Calculated properties

a-InGaZnO$_{4}$ cooled at a rate of 270 × 10¹² K/s, O atom (neighbours Zn at 1.96 Å (which has 4 O), Zn at 2.02 Å (4 O), Zn at 2.06 Å (4 O), In at 2.22 Å (5 O)), pristine, quenched model 6 | LAK ΔSCF on r2SCAN geometries (remark: not checked against measurements; a learned potential made the glass) | core-level O 1s binding-energy shift (relative to its element's mean in the defect-free film): 0.12 eV